{"compound": "amorphous Ga-Zn oxide (Ga:Zn = 1:1)", "system": "Ga atom (bonded to 4 O; 3.13 Å from the defect) at an O vacancy holding one H (charge +1; as H on metal; the missing O was bonded to 2 Ga and 1 Zn; nearest metals Ga at 1.8 Å, Zn at 2.0 Å, Ga at 3.1 Å, Ga at 3.5 Å and Zn at 3.6 Å)", "method": "r2SCAN", "remark": "not checked against measurements; a learned potential made the glass; without the cell's charged background, about 0.2 eV higher per unit of positive charge; with the core hole its sign may differ", "initial-state chemical shift of the Ga 1s binding energy from its mean in the defect-free film [eV]": 0.48, "initial-state chemical shift of the Ga 1s XPS binding energy from the same atom's defect-free value [eV]": 0.28}
{"compound": "indium gallium oxide (amorphous, 1 In per 5 Ga)", "system": "Ga atom (bonded to 5 O; 3.72 Å from the defect) at an O vacancy holding two H (charge +2; as one H on metal and a hydroxyl; the missing O was bonded to 3 Ga; nearest metals Ga at 1.9 Å, Ga at 2.2 Å, Ga at 2.3 Å, In at 3.5 Å and Ga at 3.7 Å)", "method": "r2SCAN", "remark": "not checked against measurements; a learned potential made the glass; without the cell's charged background, about 0.2 eV higher per unit of positive charge; with the core hole its sign may differ", "initial-state chemical shift of the Ga 1s binding energy from its mean in the defect-free film [eV]": -0.32, "initial-state chemical shift of the Ga 1s XPS binding energy from the same atom's defect-free value [eV]": 0.00}
{"compound": "indium gallium oxide (amorphous, 1 In per 2 Ga)", "system": "Ga atom (bonded to 4 O; 3.80 Å from the defect) at an O vacancy holding two H (charge +2; as one H on metal and a hydroxyl; the missing O was bonded to 1 In and 2 Ga; nearest metals Ga at 1.9 Å, In at 2.2 Å, Ga at 2.5 Å, Ga at 2.8 Å and Ga at 3.6 Å)", "method": "r2SCAN", "remark": "not checked against measurements; a learned potential made the glass; without the cell's charged background, about 0.2 eV higher per unit of positive charge; with the core hole its sign may differ", "initial-state chemical shift of the Ga 1s binding energy from its mean in the defect-free film [eV]": 0.04, "initial-state chemical shift of the Ga 1s XPS binding energy from the same atom's defect-free value [eV]": 0.10}
{"compound": "non-crystalline In–Ga–Zn oxide with [In]:[Ga]:[Zn] = 1:4:1", "system": "Ga atom (bonded to 4 O; to 5 O without the defect; 2.34 Å from the defect) at interstitial H (charge -1; as a hydroxyl; nearest metals Ga at 2.3 Å, Ga at 2.5 Å, Ga at 2.5 Å, Ga at 2.6 Å and Ga at 2.7 Å)", "method": "r2SCAN", "remark": "not checked against measurements; a learned potential made the glass; it may ionize in a larger cell; metals trap two of the electrons, and in HSE06 such forms are almost never as stable as charge +1; without the cell's charged background, about 0.2 eV higher per unit of positive charge; with the core hole its sign may differ", "initial-state chemical shift of the Ga 1s binding energy from its mean in the defect-free film [eV]": 0.15, "initial-state chemical shift of the Ga 1s XPS binding energy from the same atom's defect-free value [eV]": 0.43}
{"compound": "amorphous Ga2O3", "system": "Ga atom (neighbours O at 1.82, 1.88 and 1.92 Å; H at 1.54 Å; nearest metal Ga at 3.15 Å; 1.54 Å from the defect) at an O vacancy holding one H (charge -1; as H on metal; the missing O was bonded to 3 Ga; nearest metals Ga at 1.7 Å, Ga at 1.9 Å, Ga at 2.1 Å, Ga at 3.1 Å and Ga at 3.3 Å)", "method": "r2SCAN", "remark": "not checked against measurements; a learned potential made the glass; metals trap two of the electrons; includes a lasting rearrangement of the glass; without the cell's charged background, about 0.2 eV higher per unit of positive charge; with the core hole its sign may differ", "initial-state chemical shift of the Ga 1s binding energy from its mean in the defect-free film [eV]": -0.18, "initial-state chemical shift of the Ga 1s XPS binding energy from the same atom's defect-free value [eV]": -0.17}